Computed values

Compound; Space group; Functional; Computed band gap [eV]
In2SeS; R3m, No. 160; PBE0@PBE; 1.57